First-principles data

GaN/AlGaN (Al content 43.75%), pseudomorphic on GaN(10−10)
functional: HSE06 + SOC
remark: this method failed a lab check: barrier for holes
valence band offset of the first layer with respect to the second layer: 0.264 eV

NaTaO3/LaAlO3 on Sr0.5Pb0.5GeO3(001)
functional: a dielectric-dependent hybrid + SOC
valence band offset of the first layer with respect to the second layer: -0.319 eV
calculated Eg(first layer): 4.49 eV
calculated Eg(second layer): 5.58 eV